Calculated properties

When the reaction Si-N + HBr → Si-Br + H-N of one molecule with one Si-N bond in amorphous SiCN:H dielectric whose H atomic fraction is 39% (represented by Si36N22C28H54) (at one 1.77 Å bond picked for a low transition state, with the attacked Si bonded to 1 H, 1 N and 2 C, and the leaving N to 1 H and 2 Si at angles of 114° and 121° to the bond) is calculated with r2SCAN+rVV10 (remark: the glass is a bond-switching model; the highest of 2 saddles), the ZPE correction to the TS energy (relative to the gas-phase molecule and the empty glass) is 0.05 eV.